Calculations on C16H14K2N6O5 in C2 with r2SCAN+rVV10 yield a centroid of the K-projected phonon DOS of 123 cm^-1, a centroid of the C-projected phonon DOS of 874 cm^-1, a centroid of the O-projected phonon DOS of 444 cm^-1, a centroid of the N-projected phonon DOS of 749 cm^-1 and a centroid of the H-projected phonon DOS of 1665 cm^-1.
Calculations on Na2MnCr2Se6 in C2/m with DFT-r2SCAN yield a phonon band center of 164 cm^-1, a ΘD from the first moment of the phonon DOS of 315 K, a largest frequency gap in the phonon band structure of 0 cm^-1, a zero-point energy (ZPE) of 30.5 meV atom⁻¹ and a specific heat capacity at constant volume cV (T = 298 K) of 0.381 kJ/(kg K).
With DFT-r2SCAN, we obtain for Mg3CrN4 in Pmn21 a centroid of the Mg-projected phonon DOS of 316 cm^-1, a centroid of the Cr-projected phonon DOS of 413 cm^-1 and a centroid of the N-projected phonon DOS of 543 cm^-1.
With r2SCAN+rVV10, we obtain for Ca(N3)2·2H2O in P21/c a centroid of the Ca-projected phonon DOS of 198 cm^-1, a centroid of the O-projected phonon DOS of 409 cm^-1, a centroid of the N-projected phonon DOS of 648 cm^-1 and a centroid of the H-projected phonon DOS of 1655 cm^-1.
Calculations on NaBO2 (sodium metaborate) in R-3c with DFT-r2SCAN yield a centroid of the Na-projected phonon DOS of 179 cm^-1, a centroid of the B-projected phonon DOS of 911 cm^-1 and a centroid of the O-projected phonon DOS of 509 cm^-1.
With r2SCAN+rVV10, we obtain for YSbSe3 in P21/m a centroid of the Y-projected phonon DOS of 139 cm^-1, a centroid of the Sb-projected phonon DOS of 108 cm^-1 and a centroid of the Se-projected phonon DOS of 130 cm^-1.
Calculations on Ba3Sc2TeO9 in P63mc with DFT-r2SCAN yield a centroid of the Ba-projected phonon DOS of 94 cm^-1, a centroid of the Sc-projected phonon DOS of 309 cm^-1, a centroid of the Te-projected phonon DOS of 260 cm^-1 and a centroid of the O-projected phonon DOS of 389 cm^-1.
With r2SCAN+rVV10, we obtain for Y3In3ZrTe8 in R-3m a centroid of the Y-projected phonon DOS of 130 cm^-1, a centroid of the In-projected phonon DOS of 61 cm^-1, a centroid of the Zr-projected phonon DOS of 131 cm^-1 and a centroid of the Te-projected phonon DOS of 96 cm^-1.